tetragonal HfZr4In (P4/mmm)
functional: r²SCAN
atomic volume: 22.9 Å^3/atom

trigonal Ba2Al3GaO8 (P3)
functional: MACE-MPA-0+D3(BJ) (machine-learned potential)
atomic volume: 15.5 Å^3/atom

triclinic C16H10ZnN4O2 (P-1), -2.4% axial strain in the [100] direction
functional: rVV10
atomic volume: 9.8 Å^3/atom

trigonal Ga3Se2S (P3m1), +1.5% (0001) biaxial strain
functional: r²SCAN+D3(BJ)
atomic volume: 23.9 Å^3/atom

Ti2CoPd2Si4 (P-3m1), +1.6% uniaxial strain along [11-20]
functional: HISS
atomic volume: 15.2 Å^3/atom

Mg5HgS4Se2 (P3m1)
functional: SevenNet-0 (machine-learned potential)
atomic volume: 25.0 Å^3/atom

orthorhombic Mg2ZnAs2 (Ibam), -1.5% axial strain in the [001] direction
functional: PBEsol
atomic volume: 19.4 Å^3/atom

orthorhombic CIF3 (Cmc21), +1.5% (010) biaxial strain
functional: rev-vdW-DF2
atomic volume: 20.9 Å^3/atom